rhombohedral Cr₂S₃(11-26) (space group R-3, rhombohedral), terminated by 3 S, with Cr beneath, from the bulk band edges by HSE -> ionization energy 6.17 eV
Al2 Ba3 N4(100) (space group Pnna, orthorhombic), terminated by 2 Ba, with 2 N and 2 N beneath, from the bulk band edges by r²SCAN (remark: The ionisation energy lies outside the usual range, so it may be wrong) -> ionization energy 1.22 eV
luzonite-type In₀.₇₅Ga₀.₂₅As(210) (space group P-43m, cubic), As-terminated, with 2 In beneath, from the bulk band edges by HSE -> ionization energy 4.94 eV
C2H8Cl2CuN4 (space group C2/c), (100) surface, ending in CuNCl over N, from the bulk band edges by HSE -> ionization energy 7.49 eV
Co3 Cr4 O24 P6(010) (space group P-1, triclinic), terminated by O (out of CrO₃), with CrO₂ (out of CrO₃) and P beneath, from the bulk band edges by HSE -> ionization energy 7.55 eV
Be1 F4 K1 Li1(10-10) (space group P6₃, hexagonal), LiBeF₂-terminated, with F beneath, from the bulk band edges by r²SCAN -> ionization energy 9.05 eV
Ce1 Li1 O12 P4(001) (space group C2/c, monoclinic), terminated by O (out of PO₂), with O, PO (out of PO₂) and PO beneath, from the bulk band edges by r2SCAN+U -> ionization energy 6.89 eV
F6 Ga2 Mg1(11-1) (space group C2/c, monoclinic), terminated by F (out of MgF), with Mg (out of MgF) and 3 F beneath, from the bulk band edges by r²SCAN -> ionization energy 8.21 eV